Simulation summary

r2SCAN gives Cu incorporated on the Al sublattice in cubic aluminum antimonide (charge -2) an off-center displacement of Cu of 0.01 Å.